DFT results

According to r2SCAN+rVV10, a shorted capacitor of tetragonal (P4mm) BaTiO3 (001) between Pt(001) electrodes (17 cation planes thick, ending in BaO, fcc Pt strained to fit the film, abrupt single-domain model) (remark: not checked against measurements) has an out-of-plane electric field in the film (negative if it opposes the polarization) of 1.4 MV/cm.

At the r2SCAN+rVV10 level, the reaction O-H* + O-Hf(NEtMe)3* → (O)2Hf(NEtMe)2* + HNEtMe (later ligand exchange; following O-H* + Hf(NEtMe)4 → O-Hf(NEtMe)3* + HNEtMe; the grafted Hf is bonded to one O of the surface) on OH/H-terminated Si(100)-(2×1), one of each per dimer, with all OH groups on the same side of the dimer row (1.18 nm² supercell) (remark: not checked against measurements; may be largely strain) shows a reaction energy (to the separated products) of -0.03 eV, a reaction energy (to the adsorbed products, before desorption) of -0.98 eV and a desorption energy of the gaseous product of 0.95 eV.

According to ωB97M-V//ωB97X-D3(BJ), the gas-phase dissociation n-C3F7I⁻ → n-C3F7⁻ + I (parent molecule: heptafluoro-1-iodopropane) (remark: not checked against measurements) has a dissociation energy at 0 K of 1.56 eV.

At the LDA level, anatase-type TiO$_2$ containing 1 interstitial H and 1 Ti-site Bi for every 8 formula units (minimum-energy configuration among those examined, symmetry P1, at zero applied stress, ideal anatase axes ordered a ≤ b) (remark: not checked against measurements) shows a lattice constant a of 3.714 Å, a lattice constant b of 3.717 Å, a lattice constant c of 10.290 Å, a volume per formula unit of 35.51 Å³ and a largest deviation of a cell angle from 90° of 1.4 degrees.